{"formula": "K5LiO2S", "sg": "P4/mmm, tetragonal", "xc": "r2SCAN+rVV10", "energy above hull [meV/atom]": 39, "cohesive energy [eV/atom]": 2.99, "density [g/cm³]": 1.90}
{"formula": "Hg2TeSe", "sg": "I-42d", "xc": "r2SCAN+rVV10", "interband ε2 (0.5 eV)": 4.6, "interband ε2 (0.75 eV)": 4.4, "interband ε2 (1 eV)": 4.5, "interband ε2 (1.25 eV)": 4.8, "interband ε2 (1.5 eV)": 5.4, "interband ε2 (2 eV)": 11}
{"formula": "Y8Sb3AsTe4", "sg": "R-3m, rhombohedral", "xc": "r2SCAN+rVV10", "mean Bader charge (Y) [e]": 1.70, "mean Bader charge (Sb) [e]": -1.88, "mean Bader charge (As) [e]": -2.03, "mean Bader charge (Te) [e]": -1.49}
{"formula": "CaLaPd5As2", "sg": "P4/mmm, tetragonal", "xc": "r2SCAN meta-GGA", "electrons per atom (filled shells, As 4s)": 1.5, "band centre from the Fermi level (filled shells, As 4s) [eV]": -12.04, "electrons per atom (filled shells, As 4p)": 3.6, "band centre from the Fermi level (filled shells, As 4p) [eV]": -4.30}
{"formula": "Li4Al3Ge3O12I", "sg": "P-43n, cubic", "xc": "r2SCAN meta-GGA", "electron effective mass [electron masses]": 0.48}
{"formula": "In2GeF6", "sg": "P-3m1", "xc": "r2SCAN meta-GGA", "energy above hull [meV/atom]": 163, "cohesive energy [eV/atom]": 3.88, "density [g/cm³]": 4.84}
{"formula": "BiCu3S3", "sg": "P212121, orthorhombic", "xc": "r2SCAN meta-GGA", "band centre from the valence band top (filled shells, S 3p) [eV]": -4.08}
{"formula": "CaPb2TeO6", "sg": "P21/c, monoclinic", "xc": "r2SCAN meta-GGA", "mean Bader charge (Ca) [e]": 1.61, "mean Bader charge (Pb) [e]": 1.40, "mean Bader charge (Te) [e]": 3.42, "mean Bader charge (O) [e]": -1.31}
{"formula": "sodium carbide", "sg": "Immm, orthorhombic", "xc": "r2SCAN meta-GGA", "formation energy [eV per atom]": 0.1, "observed": "Na2C2 (I41/acd): formation enthalpy = 17.16 kJ/mol (298 K)"}
{"formula": "RaLaCoIrO6", "sg": "P1", "xc": "HSE06 hybrid DFT", "theoretical band gap [eV]": 1.2}
{"formula": "K2LuIO6", "sg": "Fm-3m, cubic", "xc": "r2SCAN meta-GGA", "energy above hull [meV/atom]": 0.0, "cohesive energy [eV/atom]": 4.30, "density [g/cm³]": 5.86, "formation energy with spin-orbit coupling [eV/atom]": -1.858}
{"formula": "Y6SiTe3S2", "sg": "C2/m, monoclinic", "xc": "r2SCAN+rVV10", "mean Bader basin volume (Y) [Å³]": 16.4, "mean Bader basin volume (Si) [Å³]": 34.0, "mean Bader basin volume (Te) [Å³]": 39.1, "mean Bader basin volume (S) [Å³]": 28.5}
{"formula": "germanium(II) oxide", "sg": "Pca21, orthorhombic", "xc": "r2SCAN+rVV10", "shear modulus [GPa]": 20.9, "Young's modulus [GPa]": 48.5, "Poisson ratio": 0.16, "density [g/cm³]": 4.67, "hydrostatic bulk modulus [GPa]": 21.5, "universal anisotropy index": 3.2}
{"formula": "Na2Y2HfS6", "sg": "C2/m, monoclinic", "xc": "r2SCAN meta-GGA", "energy above hull [meV/atom]": 11, "cohesive energy [eV/atom]": 5.18, "density [g/cm³]": 3.78, "formation energy with spin-orbit coupling [eV/atom]": -2.042}
{"formula": "C18H18N2O8", "sg": "P-1, triclinic", "xc": "r2SCAN+rVV10", "energy above hull [meV/atom]": 178, "cohesive energy [eV/atom]": 5.05, "density [g/cm³]": 1.61}
{"formula": "Pt2IrO6", "sg": "C2/m, monoclinic", "xc": "r2SCAN+rVV10", "electrons per atom (filled shells, Pt 5d)": 7.6, "band centre from the valence band top (filled shells, Pt 5d) [eV]": -3.95, "electrons per atom (filled shells, Ir 5d)": 6.7, "band centre from the valence band top (filled shells, Ir 5d) [eV]": -2.99, "electrons per atom (filled shells, O 2p)": 4.8, "band centre from the valence band top (filled shells, O 2p) [eV]": -4.56}
{"formula": "CaPt4B", "sg": "P6/mmm, hexagonal", "xc": "r2SCAN meta-GGA", "states at the Fermi level per eV per atom of its element (Ca 3d)": 0.11, "states at the Fermi level per eV per atom of its element (Pt 5d)": 0.48, "states at the Fermi level per eV per atom of its element (B 2p)": 0.19}
{"formula": "Ca3Y5S8", "sg": "R-3m, rhombohedral", "xc": "r2SCAN meta-GGA", "states at the Fermi level per eV per atom of its element (Ca 3d)": 0.24, "states at the Fermi level per eV per atom of its element (Y 4d)": 0.76, "states at the Fermi level per eV per atom of its element (S 3p)": 0.061}
{"formula": "LaYH2I4", "sg": "P-6m2", "xc": "r2SCAN+rVV10", "electrons per atom (filled shells, I 5p)": 5.2, "band centre from the valence band top (filled shells, I 5p) [eV]": -1.79}
{"formula": "MnPdAs2", "sg": "Pmn21", "xc": "r2SCAN meta-GGA", "plasma frequency [eV]": 4.80, "rms Fermi velocity [×10⁵ m/s]": 5.86, "resistivity times mean free path [×10⁻¹⁶ Ω m²]": 13.7, "lowest plasma frequency [eV]": 4.73, "highest plasma frequency [eV]": 4.86, "resistivity times mean free path along best axis [×10⁻¹⁶ Ω m²]": 13.3}
{"formula": "C12H10Ho2O16", "sg": "P-1", "xc": "r2SCAN+rVV10", "distance to the next valence band [eV]": 0.00}
{"formula": "Pb3Po2I2", "sg": "C2/m, monoclinic", "xc": "HSE06 hybrid DFT", "theoretical least direct gap [eV]": 1.27, "theoretical band gap with spin-orbit coupling [eV]": 0.07, "theoretical least direct gap with spin-orbit coupling [eV]": 0.16}
{"formula": "TlTeS3", "sg": "C2/m", "xc": "r2SCAN+rVV10", "electron mass (along b) [m_e]": 0.23, "electron mass (at 2° from the normal to the bc plane) [m_e]": 0.50, "electron mass (at 2° from c) [m_e]": 2.4}
{"formula": "AgBrCl6", "sg": "P-1, triclinic", "xc": "r2SCAN+rVV10", "electron effective mass [electron masses]": 0.47}
{"formula": "Mg30NiFeO32", "sg": "P4/mmm, tetragonal", "xc": "r2SCAN+U shifted to the HSE06 gap", "onset of direct absorption at 1 per μm [eV]": 4.33, "theoretical onset above band gap [eV]": 0.69, "onset of direct absorption at 10 per μm [eV]": 6.23, "direct absorption at 589 nm [per μm]": 0.00, "efficiency of an ideal solar cell 0.5 μm thick by direct absorption [%]": 0.0}
{"formula": "Y2Ga2Sn", "sg": "P4/mbm, tetragonal", "xc": "r2SCAN meta-GGA", "colour CIELAB (L*)": 79, "colour CIELAB (a*)": -1, "colour CIELAB (b*)": 0.00, "colour CIELAB (C*)": 1}
{"formula": "Rb2NaI3", "sg": "Immm, orthorhombic", "xc": "r2SCAN+rVV10", "theoretical least direct gap [eV]": 4.18, "theoretical band gap with spin-orbit coupling [eV]": 3.90}
{"formula": "NaTlGeO4", "sg": "Pnma, orthorhombic", "xc": "r2SCAN meta-GGA", "field gradient Vzz (Na) [×10²¹ V/m²]": 1.06, "field gradient's asymmetry (Na)": 0.35, "quadrupole coupling size (Na) [MHz]": 2.66, "highest NQR line (Na) [MHz]": 1.36, "field gradient Vzz (Tl) [×10²¹ V/m²]": 18.1, "field gradient's asymmetry (Tl)": 0.75}
{"formula": "Th2H2Se3", "sg": "Immm, orthorhombic", "xc": "r2SCAN meta-GGA", "distance to the next valence band [eV]": 0.72}
{"formula": "NaMnP", "sg": "P4/nmm, tetragonal", "xc": "r2SCAN meta-GGA", "distance to the next valence band of its spin [eV]": 0.00}
{"formula": "PaPtCu", "sg": "P63/mmc, hexagonal", "xc": "r2SCAN meta-GGA", "resistivity times mean free path along worst axis [×10⁻¹⁶ Ω m²]": 20.9}
{"formula": "Ti3Fe2Ga", "sg": "P4/mmm, tetragonal", "xc": "r2SCAN meta-GGA", "wavelength (dip in reflectance) [nm]": 420, "reflectance (dip in reflectance) [%]": 49}